Computed values

Formula & Case & Method & Remark & Result \\
\hline
SiMe4 adsorbed on Si(110), with one H on each top Si atom & associative (non-dissociative) adsorption at 0.80 nm⁻² & r2SCAN+rVV10 & - & surface distortion energy 0.00 eV; energy cost of distorting the adsorbate from its free geometry to its adsorbed geometry 0.00 eV; interaction energy (E_int) of the distorted fragments, adsorbate and surface -0.28 eV; nonlocal dispersion component of E_ads -0.22 eV \\
the gas-phase reaction GeMe3(SiCl3) → GeMe3 + SiCl3 & - & PBE0-D3(BJ) & - & bond dissociation enthalpy (BDE) at 298 K 316.1 kJ/mol; reaction entropy at 298 K and 1 bar 184 J/(mol K) \\
polar orthorhombic (Pca21) ZrO2 with Ca on 3.12% of the cation sites and compensating vacancies on 1.56% of the O sites & (001) film, -1% biaxial strain, Zr31CaO63 SQS cell, homogeneous polarization switching via Pbcm with O crossing the cation planes & r2SCAN+rVV10 & - & transition-state volume per cation 33.02 Å3; calculated band gap E_g (at the transition state) 3.74 eV \\
amorphous SiBCN with 8 at.% H (Si28B24N54C8H10 model) & reaction Si-N + H2O → Si-OH + H-N of one molecule with one Si-N bond, at one 1.86 Å bond picked for a low transition state, with the attacked Si bonded to 3 N and 1 C, and the leaving N to 3 Si at angles of 107° and 119° to the bond, with the molecule beside it, before it reacts & r2SCAN+rVV10 & the glass is a bond-switching model & net atomic charge on the attacked Si (Bader) 2.96 e; partial charge (Bader) on the leaving N -2.25 e; Bader effective charge of the O atom originating from the molecule -1.38 e; partial charge (Bader) on the transferred H 0.65 e \\
gaseous IrI⁻ & quartet, anion of: iridium monoiodide & B2GP-PLYP-D3(BJ)//ωB97X-D3(BJ) & a ground state's spin is unsure & electronic energy of the doublet relative to the quartet 0.17 eV \\
polar orthorhombic (Pca21) HfO2 with Ba on 3.12% of the cation sites and compensating vacancies on 1.56% of the O sites & (111) film, 0% biaxial strain, Hf31BaO63 SQS cell, single domain, axis 1 = long axis, axis 3 ∥ P (fluorite reference) & r2SCAN+rVV10 & not checked against measurements & stiffness tensor element c44 95 GPa; stiffness tensor element c55 92 GPa; stiffness tensor element c66 127 GPa \\
amorphous Ta2O5 with 4.7 OH per nm² & reaction O-H* + Hf(NMe2)4 → O-Hf(NMe2)3* + HNMe2 (Hf(NMe2)4 = tetrakis(dimethylamido)hafnium) at a full inhibitor layer of acetic acid (bound by AcOH + OH* → C2H3O2* + H2O; 3.9 per nm²), less one molecule per cell,, 1.27 nm² cell & optB88-vdW//r2SCAN+rVV10 & not checked against measurements; one patch of a glass that a learned potential made; the separated products may be too high; the slab has a lower form & net reaction energy with reactants and products at infinite separation -1.89 eV \\
β-Si3N4(0001) with 6.0 NH2 and 6.0 NH per nm² & reaction N-WF5* + NH3 → N-WF4(NH2)* + HF (co-reactant's ligand exchange; following N-H* + WF6 → N-WF5* + HF; the grafted W is bonded to one N of the surface; one surface proton has also moved), 1.50 nm² cell & transition-state theory on RPBE//r2SCAN+rVV10 & r2SCAN+rVV10 missed its lab check on barriers; the products lie above the transition state & log10 r (r in s⁻¹ per free site), from the gas phase at 1 Torr and 100 °C -13.6; log10 r (r in s⁻¹ per free site), from the gas phase at 1 Torr and 200 °C -10.5; log10 r (r in s⁻¹ per free site), from the gas phase at 1 Torr and 300 °C -8.6; log10 r (r in s⁻¹ per free site), from the gas phase at 1 Torr and 400 °C -7.2 \\